HSE06 ΔSCF predicts that an added Sn atom (bonded to 6 O at 1.92 to 2.28 Å; 2.3 Å into the amorphous InGa3Zn2O8 from the interface) at Sn on Ga's site with added H (charge +2; 2.3 Å into the amorphous InGa3Zn2O8 from the interface) in a stack of amorphous HfO$_{2}$ film on amorphous InGa$_{3}$Zn$_{2}$O$_{8}$ (remark: atoms' shifts narrowly missed their lab check; one small model of the interface; includes a wider rearrangement of the stack; atoms move off their sites) has a Sn 3d5/2 BE vs. amorphous InGa$_{3}$Zn$_{2}$O$_{8}$ VBM (calibrated to one measured line) of 484.29 eV. rev-vdW-DF2//r²SCAN+rVV10 gives the reaction Si-O-H* + InMe3 → Si-O-InMe2* + CH4 (next cycle's ligand exchange; following O-H* + SiCl4 → O-SiCl3* + HCl and then O-SiCl3* + H2O → O-SiCl2(OH)* + HCl and then O-SiCl2(OH)* + H2O → O-SiCl(OH)2* + HCl and then O-SiCl(OH)2* + H2O → O-Si(OH)3* + HCl; the grafted Si is bonded to one O of the surface) on α-cristobalite SiO2(101) with 4.9 single silanols per nm² (1.63 nm² cell) (remark: r2SCAN+rVV10 missed its lab check on barriers) an E$_{a}$ (from the adsorbed state) of 0.59 eV, an E(TS) − E(separated reactants) of -0.16 eV, a back-reaction barrier from the surface-bound products of 1.44 eV and an effective activation barrier E$_{eff}$ (maximum height of any state above any preceding state, desorption included) of 0.59 eV. HSE06 on r²SCAN+rVV10 geometries predicts that Pca2₁ ZrO$_{2}$ with Sr on 6.25% and Mo on 6.25% of the cation sites (stress-free, single Zr$_{28}$Sr$_{2}$Mo$_{2}$O$_{64}$ special quasirandom structure, collective polarization reversal through the Pbcm intermediate with oxygen crossing the cation planes) (remark: not checked against measurements) has a barrier height for polarization switching of 138.9 meV per formula unit. r²SCAN+rVV10 gives rock salt AlN with Sr on 8.33% of the cation sites and Si on 8.33% of the cation sites (stress-free, one quasi-random Al40Sr4Si4N48 cell) an Al effective coordination number of 5.3, a mean Al bond length of 2.020 Å, a Si effective coordination number of 4.6, a mean Si bond length of 1.836 Å, a Sr effective coordination number of 6.2 and a mean Sr bond length of 2.386 Å. r²SCAN+rVV10 gives a shorted capacitor of monoclinic (P21/c) ZrO2 (001) between N-ended TiN(111) electrodes (8 cation planes thick, clamped to the polar phase's lattice, twofold axis a along the polar phase's long axis, rock-salt TiN strained to fit the film, abrupt single-domain model, at the wider of its two interfaces) (remark: not checked against measurements; the film didn't stay uniform, so its phase and any polarization are only the starting ones; an electrode reconstructed; the film reconstructed here) an interplanar distance from the film's interfacial cation layer to the nearest electrode plane of 2.92 Å, an intralayer buckling of the electrode's 1st layer of 0.40 Å, an areal Bader charge density of the nearer half of the electrode of -0.19 e/nm², an average Bader charge per O atom in the film's outermost O layer of -1.27 e and a largest outward offset of the film's O from its terminal cation layer of 0.99 Å. LAK on r²SCAN geometries predicts that a Ga atom (bonded to 5 O; 2.70 Å from the defect) at interstitial H (charge +1; as a hydroxyl; nearest metals Ga at 2.4 Å, Ga at 2.4 Å, Ga at 2.5 Å, Ga at 2.5 Å and Ga at 2.6 Å) in Ga$_{2}$O$_{3}$ (amorphous) (remark: such values missed their lab check; a learned potential made the glass) has a nuclear quadrupole coupling constant C_Q of ⁷¹Ga of -7.0 MHz. r²SCAN molecular dynamics gives one impact of a neutral 25 eV Ar atom on 1L-WS$_{2}$ (incident along the normal, aimed at a point 0.1 Å from the middle of the widest gap between the top atoms, trajectory axis 1.73 Å from a surface-top S and 1.87 Å from another surface-top S, slab temperature 0 K) (remark: one trajectory, not a mean) a max. Ar depth relative to the highest host atom (positive below, negative above) of 0.42 Å, a distance of closest approach between the projectile and any S atom of 2.01 Å, a distance of closest approach between the projectile and any W atom of 2.23 Å, a highest single-atom sulfur recoil energy in the target of 2.26 eV and a highest single-atom tungsten recoil energy in the target of 1.45 eV. GGA-PBEsol gives polar orthorhombic (Pca21) Hf0.5Zr0.5O2 with Sr on 3.12% of the cation sites and compensating vacancies on 1.56% of the O sites (clamped to the polar phase's (111) plane at -2% biaxial strain, in its own lowest orientation, one quasi-random Zr16Hf15SrO63 cell) (remark: not checked against measurements) a total energy relative to the ferroelectric orthorhombic (Pca2_1) film of 0.0 meV per formula unit. RPBE//rev-vdW-DF2 predicts that the reaction CuCl* → Cu* + Cl* on Al/Cu-terminated η2-CuAl(001) (axes b < c < a) (remark: this method puts whole depositions too far uphill) has a surface reaction energy ΔE, each adsorbate in its own cell of 0.17 eV. HSE06 ΔSCF on r²SCAN+rVV10 geometries predicts that a surface Al atom (bonded to 3 O, and to Cl of the adsorbate; 0.2 Å below the adsorbate-free surface's top heavy atom) beside reacted ZrCl4 (split into Cl3Zr (on Al and O) and Cl (on Al)) on pristine surface of amorphous Al$_{2}$O$_{3}$ (adsorbed at a surface density of 0.90 × 10¹⁴ per cm²) (remark: its lab check passed, but had no case like this; one small patch, and a learned potential made the glass; other products may be lower) has a binding energy offset of the aluminum 2p3/2 photoemission peak from the substrate's own peak of 0.54 eV. r²SCAN on r²SCAN+rVV10 geometries gives a substrate-free film of 6 cation layers cut parallel to (0001) from a wurtzite-type AlN crystal (P63mc) (p(2×2), 1 extra N³⁻ on the + face and 1 N³⁻ vacancies on the − face per 33 Å² cell) (remark: not checked against measurements; unsure, as the film's gap is nearly or fully closed in r2SCAN+rVV10; the bare film is only metastable) an energy change ΔE on adding charges to the faces of the bare film, per pair (negative if exothermic) of -1.781 eV. r2SCAN meta-GGA gives an O atom (neighbours In at 2.08 Å (which has 5 O), In at 2.20 Å (6 O), In at 2.29 Å (5 O), In at 2.45 Å (6 O); 2.32 Å from the defect) at an O vacancy (charge +2; the missing O was bonded to 4 In; nearest metals In at 2.5 Å, In at 2.5 Å, In at 2.5 Å, In at 2.7 Å and In at 3.5 Å) in In$_{2}$O$_{3}$ (amorphous) (remark: not checked against measurements; a learned potential made the glass; without the cell's charged background, about 0.2 eV higher per unit of positive charge; with the core hole its sign may differ) an initial-state O 1s core-level binding energy shift relative to the O average in the defect-free film of 0.25 eV and a ΔE$_{B}$(O 1s, initial state) with respect to the same site in the defect-free cell of 0.76 eV. r²SCAN+rVV10 gives a 3-atom Nb cluster on Si(100)-(2×1), with one H on each dimer atom (lowest form found, including any reaction with the surface) (remark: this method missed its lab check; an atom lies within the surface; includes the cost of raising sunken adatoms to the surface; it reacts with the surface, and a lower structure may well be missing) a binding energy per atom relative to isolated adatoms (positive = bound) of 1.21 eV. r²SCAN+rVV10//rev-vdW-DF2 predicts that the reaction HCOOH* → HCOO* + H* on Ru(0001) precovered with 1.9 (Cp) per nm² (1.59 nm² cell) (remark: not checked against measurements) has a surface reaction energy ΔE, each adsorbate in its own cell of -1.57 eV. binary-encounter-Bethe (BEB) theory on G0W0 levels//ωB97X-D3(BJ) gives gaseous Cp (name: cyclopentadienyl radical) (remark: this method missed its lab check) a total electron ionization (EI) cross-section maximum of 12.0 Å². RPBE//rev-vdW-DF2 predicts that AlClI(ads) → AlCl(ads) + I(ads) on Al-terminated NiAl(100) (remark: this method puts whole depositions too far uphill) has a surface reaction energy ΔE, each adsorbate in its own cell of -0.75 eV. PBEsol on r²SCAN geometries predicts that diffusion of interstitial cadmium in NbN (space group P-6m2) (remark: not checked against measurements; a lower, disordered structure isn't counted) has a migration energy in the (001) plane of 1.96 eV, a 3D migration barrier of 2.64 eV, a dissolution energy of Cd at the rate-limiting saddle point (reference: bulk cadmium) of 15.79 eV, an E$_{int}$ − E$_{min}$, with E$_{int}$ for the true interstitial and E$_{min}$ for the lowest-energy form, on a host site of 1.02 eV and an E$_{m}$ for the direct interstitial mechanism, solute never residing on a host site of 1.62 eV. r²SCAN+rVV10 predicts that a C atom (in C12H30HfN3; bonded to 2 H, N and C; one of 6 alike) of reacted Hf(NEt2)4 (split into C12H30HfN3 (on O) and C4H10N (on Mo)) on Mo(110), with half a layer of O in threefold hollows (2×1) (coverage 0.55 per nm²) (remark: other products may be lower) has a shortest C–H bond length of 1.09 Å, a distance from C to its farthest bonded H neighbor of 1.10 Å, a d(C–N) of 1.46 Å, a C–C bond length of 1.53 Å and a vertical distance above the highest heavy atom of the adsorbate-free surface of 3.3 Å. HSE06 hybrid DFT gives a zinc-on-titanium substitution (ZnTi) in rutile TiO$_{2}$ (space group P4$_{2}$/mnm) (spin magnetic moments of 1 and 0 μB in charge states -1 and -2, respectively) (remark: one charge is never the lowest (negative U); depends on the cell's size; the host also self-traps holes; from an extrapolated curve; such barriers missed their lab check, and real ones can be far lower) a classical hole-capture energy barrier from the crossing of the configuration-coordinate curves, initial charge -2 of 0.21 eV and a Marcus barrier for hole capture in charge state -2 of 0.20 eV. r2SCAN meta-GGA predicts that a Ga atom (bonded to 4 O; 1.71 Å from the defect) at an O vacancy holding one H (charge +1; as H on metal; the missing O was bonded to 2 Ga and 1 Zn; nearest metals Ga at 1.7 Å, Ga at 1.7 Å, Zn at 2.6 Å, Ga at 3.5 Å and Zn at 3.5 Å) in non-crystalline In–Ga–Zn oxide with [In]:[Ga]:[Zn] = 2:3:1 (remark: such values missed their lab check; a learned potential made the glass; includes a lasting rearrangement of the glass) has a nuclear quadrupole coupling constant C_Q of ⁷¹Ga of 10.9 MHz and an electric-field-gradient (EFG) asymmetry η of 0.26. LDA + Kubo-Greenwood on PBEsol geometries predicts that Mo$_{48}$Si$_{12}$N$_{40}$ in the amorphous state (melt-quenched, static structure) (remark: the same calculation in r2SCAN missed its lab check on glasses; quenched so fast that a real film may be bonded otherwise; a learned potential made the glass) has a residual dc resistivity of 230 micro-ohm cm. r2SCAN meta-GGA gives cleavage along a (100) plane doped with S at N sites in TiN (space group Fm-3m) (1 S per 4 primitive 2D cells (2.79 nm⁻²), neutral cell, cleavage plane between layers 2.12 Å apart, both faces expose Ti and N) an unrelaxed separation energy at an opening displacement of 2.2 Å of 2.776 J m-2 and a decohesion energy for complete rigid separation of 3.067 J m-2. PBEsol on r²SCAN+rVV10 geometries gives rutile TiO2 with 1 La for Ti and 1 interstitial Li in 16 formula units (lowest arrangement found, stress-free, space group P1, the ideal rutile cell's axes a ≤ b) (remark: not checked against measurements; the rutile cell is partly reconstructed; the rutile cell can't hold a distortion that may lower it) an average titanium Born charge along a of 5.65 e, an average Born effective charge of Ti along the b axis of 5.75 e, a mean titanium Born dynamical charge along c of 7.08 e, an average lanthanum Born charge along a of 4.31 e, an average Born effective charge of La along the b axis of 4.44 e and a mean lanthanum Born dynamical charge along c of 5.23 e. HSE06 hybrid DFT gives a vacancy–nitrogen defect pair (VP–NP) in InP (in the most stable geometry along its diffusion pathway) (remark: a rival form or path lies close; the same calculation in r2SCAN missed its lab check) a min eig(P$_{ij}$), elastic dipole tensor, q = -1, E$_{F}$ − E$_{VBM}$ = 0 (positive for expansion) of -25.1 eV, a median eigenvalue of P$_{ij}$ for q = -1 and E$_{F}$ = E$_{v}$ (positive = lattice expansion) of -24.1 eV and an elastic dipole tensor, max. principal value (q = -1, E$_{F}$ at VBM, > 0 for expansion) of -12.9 eV.